{"formula": "ZnO", "sg": "F-43m", "case": "-1.5% uniaxial strain along [111]", "xc": "GW (G0W0@LDA)", "calculated band gap [eV]": 2.15, "measured": "unstrained ZnO (zinc blende, F-43m): band gap 3.27 eV"}
{"formula": "monoclinic Si₁₂Ta₄TiZr", "sg": "P2, no. 3", "xc": "PET-MAD-S 1.6 (machine-learned potential)", "shear modulus (Hill average) [GPa]": 130.3, "Young's modulus (Hill average) [GPa]": 305.3, "Poisson's ratio (Hill average)": 0.171, "longitudinal speed of sound in a polycrystal [km/s]": 6.565, "transverse speed of sound in a polycrystal [km/s]": 4.134, "elastic Debye temperature [K]": 555.4}
{"formula": "Hf₂S₂Se₄Zr", "case": "atomically thin sheet", "xc": "PBEsol", "ionization potential [eV]": 5.65}
{"formula": "CdZnTe2", "sg": "R3m", "case": "-3.6% biaxial strain in the (0001) plane, other dimensions held", "xc": "revTPSS", "mean electron mass [electron masses]": 0.09}
{"formula": "double perovskite La₂LiO₆Ru", "case": "+1.5% axial strain along [010] at fixed cross-section", "xc": "PBE", "remark": "not the ground state", "mean distance to the nearest neighbour [Å]": 2.076, "shortest distance from Ru to its first shell of neighbours [Å]": 1.971, "longest distance from Ru to its first shell of neighbours [Å]": 1.985}
{"formula": "hexagonal C₂NbTa", "sg": "P6̄m2, no. 187", "case": "(112̄0) in-plane biaxial strain of +1.2%", "xc": "PBEsol", "density of states within about 0.2 eV of the Fermi level [states/eV per atom]": 0.854, "mean Fermi velocity [10⁵ m/s]": 3.281}
{"formula": "hexagonal CCa₃P₂Ti", "sg": "P6̄m2, no. 187", "xc": "PBE", "net moment [μB per atom]": 0.00}
{"formula": "CuAu-ordered GaInP₂", "case": "ε_[110] = -0.75%, uniaxial", "xc": "HSE06@PBE", "calculated band gap [eV]": 1.74, "measured": "unstrained Ga0.5In0.5P (alloy, F-43m): band gap 1.85 eV (direct)"}
{"formula": "Co3Cu3Sn2", "sg": "R-3m", "xc": "PW91", "calculated band gap [eV]": 0.00}
{"formula": "CdZn3O4", "sg": "P-4m2", "xc": "r2SCAN", "mean electron mass [electron masses]": 0.13}
{"formula": "AlB2-type scandium diboride", "xc": "r2SCAN", "lowest optical phonon at the zone centre (negative if imaginary) [cm⁻¹]": 418.8}
{"formula": "trigonal GaInO₆Sc₂", "sg": "P3̄m1, no. 164", "xc": "SevenNet-l3i5 (machine-learned potential)", "energy of formation [eV per atom]": -2.45}
{"formula": "monoclinic AsB₃GaN₃", "sg": "Cm, no. 8", "case": "in the GaB₃N₃P lattice", "xc": "PBE+D3(BJ)", "mean distance to the nearest neighbour [Å]": 1.557, "mean distance from the As site to its 3 nearest neighbours [Å]": 1.902}
{"formula": "orthorhombic Mo₃Te₈W", "sg": "Pmm2, no. 25", "xc": "LDA", "remark": "doubtful", "mean electron mass [electron masses]": 0.49}
{"formula": "Ba2SrTi3O9", "sg": "Cmmm", "xc": "r2SCAN", "energy of formation [eV per atom]": -3.46}
{"formula": "monoclinic GeO₈Si₂Sn", "sg": "C2, no. 5", "xc": "HSE06@PBE", "calculated band gap [eV]": 5.34}
{"formula": "ZrO2", "sg": "P42/nmc", "xc": "LDA", "calculated band gap [eV]": 3.94, "measured": "band gap 5.8 eV (tetragonal)"}
{"formula": "monoclinic AlAs₂Ga₂Sb", "sg": "Cm, no. 8", "case": "(001) in-plane biaxial strain of +1%", "xc": "PBEsol", "hole mass (harmonic mean over directions) [m_e]": 0.095, "energy relative to the unstrained cell [meV/atom]": 1.712, "mean in-plane stress, positive in tension [GPa]": 1.140}
{"formula": "trigonal Be₂IP", "sg": "P3m1, no. 156", "case": "in the Be₂AsI lattice", "xc": "HSE06", "calculated smallest direct gap [eV]": 3.365}
{"formula": "Ce₂I₂Te", "case": "atomically thin sheet", "xc": "LDA", "mean distance to the nearest neighbour [Å]": 3.095, "height between the outermost atoms [Å]": 7.498, "lattice constant a [Å]": 4.290, "mean distance from the Ce site to its 6 nearest neighbours [Å]": 3.108}
{"formula": "triclinic Bi₄Fe₇MnO₁₈", "sg": "P1, no. 1", "xc": "PBE+U", "volume [Å³ per atom]": 14.2}
{"formula": "rhombohedral GaN₄Sc₂Y", "sg": "R3̄m, no. 166", "case": "R3̄m ordering, 40% unlike pairs", "xc": "SevenNet-l3i5 (machine-learned potential)", "volume [Å³ per atom]": 12.0}
{"formula": "trigonal AlAs₈Ga₇", "sg": "P3m1, no. 156", "xc": "PBEsol", "volume [Å³ per atom]": 22.7}
{"formula": "orthorhombic vanadium pentoxide", "sg": "Pmmn, no. 59", "case": "pressure: 0.5 GPa", "xc": "PBE+D3(BJ)", "static permittivity": 19.0, "measured": "V2O5 (Pmmn) at ambient pressure: static permittivity 14"}